Calculated properties

| Compound | Symmetry | Theory | Result |
|---|---|---|---|
| CaCo4Sn4Ge2 | I-42m | r2SCAN | mean Bader charge (Ca) 1.34 e; mean Bader charge (Co) -0.42 e; mean Bader charge (Sn) 0.18 e; mean Bader charge (Ge) -0.19 e |
| Cs2MgS2 | Ibam | r2SCAN+rVV10 | mean Bader charge (Cs) 0.78 e; mean Bader charge (Mg) 1.66 e; mean Bader charge (S) -1.61 e |
| C6H8N2O6 | P-1, No. 2 | r2SCAN+rVV10 | mean Bader charge (C) 0.98 e; mean Bader charge (H) 0.52 e; mean Bader charge (O) -1.25 e; mean Bader charge (N) -1.28 e |
| (NH4)2HPO3·H2O | P21/c, No. 14 | r2SCAN+rVV10 | mean Bader charge (N) -1.25 e; mean Bader charge (H) 0.43 e; mean Bader charge (P) 3.66 e; mean Bader charge (O) -1.48 e |
| Zr2Se3 | P-31c, No. 163 | r2SCAN | mean Bader charge (Zr) 1.77 e; mean Bader charge (Se) -1.18 e |
| CaCuScTe3 | Cmcm, No. 63 | r2SCAN+rVV10 | mean Bader charge (Ca) 1.49 e; mean Bader charge (Cu) 0.13 e; mean Bader charge (Sc) 1.69 e; mean Bader charge (Te) -1.10 e |
| Ca3W2Si3O12 | Ia-3d, No. 230 | r2SCAN+U | mean Bader charge (Ca) 1.63 e; mean Bader charge (W) 2.07 e; mean Bader charge (Si) 3.30 e; mean Bader charge (O) -1.58 e |
| Mo3Sb7 | Im-3m | r2SCAN | mean Bader charge (Mo) 0.32 e; mean Bader charge (Sb) -0.14 e |